1. W<sub>2</sub>Mo<sub>3</sub> [I4/mmm], (110) face, 4.4 Å thick layer: GGA-PBEsol work function Φ 4.56 eV
2. Ru<sub>2</sub>ZnAl<sub>3</sub> [P4/mmm], Mg replacing Zn (MgZn), sublattice concentration 1/4: r2SCAN+SOC energy of substitution 0.40 eV
3. Rh<sub>2</sub>NiGa<sub>3</sub> [P4/mmm], neutral Rh antisite on the Ni site (RhNi), 24-atom supercell, elemental reference states: MS1 (remark: doubtful: it includes the strain energy of another functional's geometry) E<sub>f</sub> -0.55 eV
4. K<sub>4</sub>I<sub>3</sub>Cl [Pm-3m]: GGA-PBEsol hole conductivity effective mass (directional harmonic mean) 1.035 m_e, isotropic shear modulus μ (Hill approximation) 6.66 GPa, E<sub>Hill</sub> 17.06 GPa, largest normal-mode wavenumber at the simulation cell's Brillouin-zone center 126.0 cm-1, Poisson's ratio ν<sub>H</sub> in the Hill approximation 0.281, longitudinal acoustic velocity (polycrystalline average) 2.733 km s⁻¹
5. Y<sub>3</sub>PTe<sub>2</sub> [P-3m1]: PET-OMat-S (machine-learned potential) frequency of the lowest Γ-point optical mode (negative values denote imaginary frequencies) 81.10 cm-1
6. SrCaMnSe3 [Cmcm]: HSE (remark: not the ground state) theoretical width of the largest electronic gap close to E<sub>F</sub> 2.163 eV, theoretical HOMO-LUMO gap 2.163 eV, max. atomic spin moment m<sub>s</sub> 4.430 μB
7. BaCaCdAs2 [Cmc21], (010) surface, 8.8 Å film: r2SCAN+D3(BJ)-ATM E<sub>surf</sub> 0.80 J m-2
8. Hf5S6Te4 [P3m1]: r2SCAN+D3(BJ) (remark: doubtful: the average over energy may be far from the value at the Fermi level itself, and can even change the other way) D(E) averaged from about 0.4 eV below to about 0.4 eV above E<sub>F</sub> 0.213 states/eV per atom